First-principles data

| formula | system | theory | remark | result |
|---|---|---|---|---|
| Si0.5Ge0.5(100)-(2×1):H (one H per dimer atom) | etch step (*Ge)(*Si)(*SiH)Ge(OH) + H2O(g) → (*Si)(*SiH)Ge(OH)2 + *GeH (H2O breaking the Ge-Ge back bond), Ge site, starting neighbours O 1.81 Å, Si 2.40 Å, Si 2.47 Å, Ge 2.45 Å, the 2.45 Å bond breaks, 1.22 nm² surface cell | transition-state theory on HSE06-D3(BJ)//r2SCAN+rVV10 with a ωB97M-V cluster correction | r2SCAN+rVV10 missed its lab check on barriers; one random arrangement of the alloy | log10(r/s⁻¹) for barrier crossing per vacant site from the gas at 1 Torr and 25 °C -22.0; log10(r/s⁻¹) for barrier crossing per vacant site from the gas at 1 Torr and 250 °C -11.9; log10(r/s⁻¹) for barrier crossing per vacant site from the gas at 1 Torr and 600 °C -6.4; log10(k/s⁻¹) for barrier crossing from the adsorbed state at 25 °C -19.5; log10(k/s⁻¹) for barrier crossing from the adsorbed state at 250 °C -6.5; log10(k/s⁻¹) for barrier crossing from the adsorbed state at 600 °C 0.5 |
| 3C-SiC(001)-2x1, H-covered except at the site | reaction SiCl2(g) + CH3* → CH2(SiHCl2)* (insertion in a surface bond) at a surface Si atom, H bonded to a neighbouring Si, A = 1.52 nm² per cell | transition-state theory on HSE06-D3(BJ)//r2SCAN+rVV10 | not checked against measurements | log10(rate/s⁻¹) per free site from the gas at 1 Torr, 1100 °C -3.5; log10(rate/s⁻¹) per free site from the gas at 1 Torr, 1350 °C -2.6; log10(rate/s⁻¹) per free site from the gas at 1 Torr, 1600 °C -1.9; log10(k/s⁻¹) from the adsorbed state at 1100 °C 5.2; log10(k/s⁻¹) from the adsorbed state at 1350 °C 6.4; log10(k/s⁻¹) from the adsorbed state at 1600 °C 7.2 |
| α-cristobalite SiO2(101) surface with 4.9 Si-CH3 groups per nm² | etch step (*O)3Si(CH3) + HCl(g) → (*O)2SiCl(CH3) + *OH (HCl breaking the Si-O back bond), in-plane cell area of 1.63 nm² | transition-state theory on HSE06-D3(BJ)//r2SCAN+rVV10 with a CCSD(T) cluster correction | r2SCAN+rVV10 missed its lab check on barriers | log10(r/s⁻¹) for barrier crossing per vacant site from the gas at 1 Torr and 25 °C -24.1; log10(r/s⁻¹) for barrier crossing per vacant site from the gas at 1 Torr and 250 °C -12.8; log10(r/s⁻¹) for barrier crossing per vacant site from the gas at 1 Torr and 600 °C -6.7; log10(k/s⁻¹) for barrier crossing from the adsorbed state at 25 °C -19.4; log10(k/s⁻¹) for barrier crossing from the adsorbed state at 250 °C -6.1; log10(k/s⁻¹) for barrier crossing from the adsorbed state at 600 °C 1.0 |
| amorphous Al2O3 (7.2 F nm⁻²) | ligand transfer F* + SiCl(CH3)3 → Cl* + SiF(CH3)3, which hands Cl to a top Al atom (originally bonded to 2 O and 2 F), cell area 1.11 nm² | transition-state theory on r2SCAN+rVV10 | this method missed its lab check on barriers; one patch of a glass that a learned potential made; the barrier may be largely the molecule's release from another site; the surface is metastable, as it has a lower form | log10(rate/s⁻¹) per free site, from the gas at 1 Torr and 150 °C -2.4; log10(rate/s⁻¹) per free site, from the gas at 1 Torr and 250 °C -1.9; log10(rate/s⁻¹) per free site, from the gas at 1 Torr and 350 °C -1.6; log10(k/s⁻¹) from the adsorbed state at 150 °C 0.3; log10(k/s⁻¹) from the adsorbed state at 250 °C 2.5; log10(k/s⁻¹) from the adsorbed state at 350 °C 3.9 |
| (0001) face of β-Si3N4 bearing 6.0 NH2 and 6.0 NH per 100 Å² | reaction N-H* + SnCl4 → N-SnCl3* + HCl (first ligand exchange), simulation cell of area 1.50 nm² | transition-state theory on r2SCAN+rVV10 | this method missed its lab check on barriers | log10(r/s⁻¹) per free site from the gas at 1 Torr and 200 °C -1.7; log10(r/s⁻¹) per free site from the gas at 1 Torr and 300 °C -1.3; log10(r/s⁻¹) per free site from the gas at 1 Torr and 400 °C -1.1; log10(k/s⁻¹) from the adsorbed state at 100 °C -5.2; log10(k/s⁻¹) from the adsorbed state at 200 °C -1.6; log10(k/s⁻¹) from the adsorbed state at 300 °C 0.8 |
| a-Si2N2O with coverages of 1.7 nm⁻² for NH2, 3.4 nm⁻² for OH and 3.4 nm⁻² for NH | etch step (*O)SiF3 + H2O(g) → *OH + SiF3(OH)(g) (H2O breaking the last Si-O back bond; once the site has reacted with 2 HF; the site also has a dative bond to *NH2), at the Si initially bonded to F at 1.64, 1.64 and 1.67 Å, N at 1.74 Å and O at 1.77 Å, breaking its 1.77 Å bond, 1.18 nm² cell | transition-state theory on HSE06-D3(BJ)//r2SCAN+rVV10 | r2SCAN+rVV10 missed its lab check on barriers; a higher saddle may lie on the way; its edge-sharing tetrahedra may be unusually reactive; one patch of a glass that a learned potential made; one site of one small amorphous model; other bonds change too; the reference surface relaxed to a lower form; the surface is metastable, as it has a lower form | log10(r/s⁻¹) for barrier crossing per vacant site from the gas at 1 Torr and 25 °C -18.8; log10(r/s⁻¹) for barrier crossing per vacant site from the gas at 1 Torr and 250 °C -10.0; log10(r/s⁻¹) for barrier crossing per vacant site from the gas at 1 Torr and 600 °C -5.3; log10(k/s⁻¹) for barrier crossing from the adsorbed state at 25 °C -16.5; log10(k/s⁻¹) for barrier crossing from the adsorbed state at 250 °C -4.5; log10(k/s⁻¹) for barrier crossing from the adsorbed state at 600 °C 1.8 |
| GaN(0001) with adsorbed H | reaction AlCH3(g) + H* → AlH(CH3)* (insertion in a surface bond) at a surface Ga atom, 75% H coverage of the top-layer atoms, lateral cell area 1.05 nm² | transition-state theory on HSE06-D3(BJ)//r2SCAN+rVV10 | not checked against measurements; a higher saddle may lie on the way; a lower path may exist | log10(rate/s⁻¹) per free site from the gas at 1 Torr, 1100 °C 2.4; log10(k/s⁻¹) from the adsorbed state at 700 °C -1.3; log10(k/s⁻¹) from the adsorbed state at 900 °C 1.2; log10(k/s⁻¹) from the adsorbed state at 1100 °C 2.9 |
| H-terminated Si(110) (one H per surface Si atom) | etch step (*Si)Si(OH)3 + H2O2(g) → *Si(OH) + Si(OH)4(g) (H2O2 breaking the last Si-Si back bond; once the site has reacted with 2 H2O), in-plane cell area of 1.25 nm² | transition-state theory on HSE06-D3(BJ)//r2SCAN+rVV10 | r2SCAN+rVV10 missed its lab check on barriers; a lower path may exist | log10(r/s⁻¹) for barrier crossing per vacant site from the gas at 1 Torr and 25 °C -12.9; log10(r/s⁻¹) for barrier crossing per vacant site from the gas at 1 Torr and 250 °C -7.0; log10(r/s⁻¹) for barrier crossing per vacant site from the gas at 1 Torr and 600 °C -3.7; log10(k/s⁻¹) for barrier crossing from the adsorbed state at 25 °C -9.7; log10(k/s⁻¹) for barrier crossing from the adsorbed state at 250 °C -0.6; log10(k/s⁻¹) for barrier crossing from the adsorbed state at 600 °C 4.2 |
| clean AlN(10-10) surface | reaction C3H8(g) → CH(CH3)2* + H* (dissociative adsorption; CH(CH3)2 goes to the Al atom and H to the N atom) at two top atoms that face each other across a trough (bare Al and bare N), simulation cell of area 1.23 nm² | transition-state theory on rev-vdW-DF2//r2SCAN+rVV10 | r2SCAN+rVV10 missed its lab check on barriers | log10(r/s⁻¹) per free site from the gas at 1 Torr and 1100 °C 2.2; log10(r/s⁻¹) per free site from the gas at 1 Torr and 1350 °C 2.3; log10(r/s⁻¹) per free site from the gas at 1 Torr and 1600 °C 2.4; log10(k/s⁻¹) from the adsorbed state at 1100 °C 10.5; log10(k/s⁻¹) from the adsorbed state at 1350 °C 10.8; log10(k/s⁻¹) from the adsorbed state at 1600 °C 11.0 |
| H-terminated Ge(110) (one H per surface Ge atom) | etch step (*Ge)(*GeH)2GeCl + H2O(g) → (*Ge)(*GeH)GeCl(OH) + *GeH2 (H2O breaking the Ge-Ge chain bond), in-plane cell area of 1.36 nm² | transition-state theory on HSE06-D3(BJ)//r2SCAN+rVV10 with a ωB97M-V cluster correction | r2SCAN+rVV10 missed its lab check on barriers | log10(r/s⁻¹) for barrier crossing per vacant site from the gas at 1 Torr and 25 °C -37.3; log10(r/s⁻¹) for barrier crossing per vacant site from the gas at 1 Torr and 250 °C -20.2; log10(r/s⁻¹) for barrier crossing per vacant site from the gas at 1 Torr and 600 °C -11.0; log10(k/s⁻¹) for barrier crossing from the adsorbed state at 25 °C -31.9; log10(k/s⁻¹) for barrier crossing from the adsorbed state at 250 °C -13.7 |
| uncovered Ta(110) surface | etch step CF4(g) → CF (on 3 Ta) + 3 F (each on 3 Ta) (CF4 breaking its C-F bond), cell area 1.23 nm² | transition-state theory on rev-vdW-DF2//r2SCAN+rVV10 | not checked against measurements | log10(rate/s⁻¹) per free site, from the gas at 1 Torr and 25 °C -10.2; log10(rate/s⁻¹) per free site, from the gas at 1 Torr and 250 °C -4.3; log10(rate/s⁻¹) per free site, from the gas at 1 Torr and 600 °C -1.0; log10(k/s⁻¹) from the adsorbed state at 25 °C -1.7 |
| m-HfO2(-111) surface with mixed hydroxylation, 2.3 bridging and 2.3 terminal OH per nm² | reaction O-ZnEt* + H2O → O-Zn(OH)* + C2H6 (co-reactant's ligand exchange; following O-H* + ZnEt2 → O-ZnEt* + C2H6; the grafted Zn is bonded to one O and one OH of the surface), surface supercell of 1.31 nm² | transition-state theory on HSE06-D3(BJ)//r2SCAN+rVV10 | r2SCAN+rVV10 missed its lab check on barriers; a higher saddle may lie on the way | log10(rate/s⁻¹) per free site from the gas at 1 Torr, 300 °C 4.2; log10(rate/s⁻¹) per free site from the gas at 1 Torr, 400 °C 3.9; log10(k/s⁻¹) from the adsorbed state at 100 °C 0.2; log10(k/s⁻¹) from the adsorbed state at 200 °C 3.0; log10(k/s⁻¹) from the adsorbed state at 300 °C 4.8; log10(k/s⁻¹) from the adsorbed state at 400 °C 6.0 |